The (110) face of CN4Nb4Ta (I4mm) (thickness t = 8.8 Å) was studied in r2SCAN+SOC, where its work function equals 3.1 eV.
Within DFT (PBEsol), the (101) face of Co2Fe6N (I4/mmm) (thickness t = 4.1 Å) is found to have a work function of 4.8 eV.
The (101) face of Cu4Ga4Sr (I4/m) (thickness t = 7.9 Å) was studied in hybrid DFT (HSE06), where its work function equals 4.3 eV.
Within hybrid DFT (HSE06), the (100) face of AgLaNiSi2 (P4/nmm) (thickness t = 6.3 Å) is found to have a work function of 3.9 eV.
Within optPBE-vdW, the (110) face of ordered Ta2W0.5Mo2.5 (P4/mmm) (thickness t = 9.0 Å) is found to have a work function of 4.7 eV.
A (100) film of AuGa2InLa (~9 Å slab cut parallel to {100} of the tetragonal parent structure, with Al occupying the outermost Ga sites) was studied in DFT (r2SCAN), where its work function equals 4.1 eV.
The (010) face of Al4Co2Ru3Ta (Amm2) (thickness t = 4.2 Å) was studied in DFT (r2SCAN) (remark: doubtful), where its work function equals 4.6 eV.
The (10-10) surface of Y4PdZn2Al (R-3m) (5.7 Å film) was studied in HSEsol, where its work function equals 3.2 eV.
Experiment gives O2V (P21/c) a work function of 4.81 eV. The (100) face of paramontroseite O2V (thickness t = 13.9 Å) was studied in DFT (r2SCAN), where its work function equals 5.9 eV.
Within DFT (LDA), the (110) face of Cu2TaZn3 (P4/mmm) (thickness t = 4.0 Å) is found to have a work function of 4.2 eV.
The (010) surface of IrAl3 (Pnma) (11.5 Å film) was studied in DFT (PBEsol), where its work function equals 3.7 eV.
Within HISS, a (100) film of Ta4Mo (about 11 Å thick ({210} on the underlying cubic axes), with Nb for the outermost Ta) is found to have a work function of 4.0 eV.